DFT results

[r2SCAN meta-GGA] Be4 C2 N1 Sc1 (P2_1/m, No. 11): formation energy from the elements = -0.71 eV/atom